First-principles data

| Compound | Case | Method | Result |
|---|---|---|---|
| H-covered Si(001)-2×1, with one Ge atom just under the site | reaction H(g) + H* → H2(g) (abstraction by a radical) at a surface Si atom, 2.36 nm² cell | r2SCAN+rVV10 | change in the reaction energy on including ZPE, for separated reactants going to separated products 0.06 eV |
| silicon (100) surface in the 2×1 reconstruction with one chlorine atom at each end of every dimer | etch step (*Si)2(*SiCl)Si• + XeF2(g) → (*Si)2(*SiCl)SiF + XeF(g) (the dangling bond taking F from XeF2), 1.18 nm² cell | r2SCAN+rVV10 | ZPVE term in ΔEr (sep. reactants → sep. products) 0.00 eV |